With r2SCAN+rVV10, we obtain for the reaction P-O + H2O → P-OH + H-O of one molecule with one P-O bond in Si28B6P4O75 glass (a borophosphosilicate with Si, B and P in the atomic proportions 14:3:2) (transition-state structure at a typical bond of length 1.56 Å, where the P under attack has 4 O neighbors and the departing O has 1 P and 1 Si, at 147° to the bond) (remark: the glass is a bond-switching model; other bonds change too; the highest of 2 saddles; the H passes by way of another atom; a higher saddle may lie on the way) a net Bader charge of the phosphorus atom under attack of 3.73 e, a Bader charge of the leaving oxygen of -1.60 e, a Bader charge q of the O from the incoming molecule of -1.26 e and a Bader charge on the transferred H atom of 0.65 e.